{"compound": "dried amorphous SiO2, with strained, exposed Si and 1.4 free OH per nm²", "system": "reaction O-H* + GeH4 → O-GeH3* + H2, 1.45 nm² cell", "method": "rev-vdW-DF2//r²SCAN+rVV10", "remark": "r2SCAN+rVV10 missed its lab check on barriers; one patch of a glass that a learned potential made; the slab has a lower form", "reaction barrier from the adsorbed state [eV]": 1.83, "apparent barrier (transition state vs. separated reactants) [eV]": 1.55}
{"compound": "otherwise H-covered Si(001)-2×1 with unrebonded SB steps", "system": "reaction GeH4(g) → GeH3* + H* (dissociative adsorption) at two neighbouring atoms of a step's edge (bare Si and bare Si), 4.73 nm² cell", "method": "RPBE//r²SCAN+rVV10", "remark": "r2SCAN+rVV10 missed its lab check on barriers; a spin crossing wasn't calculated", "energy barrier measured from the adsorbed state [eV]": 0.15, "apparent activation energy (TS relative to the separated reactants) [eV]": 0.34, "Ea,rev [eV]": 2.14, "overall energy barrier (largest rise from any state to a later one) [eV]": 0.34}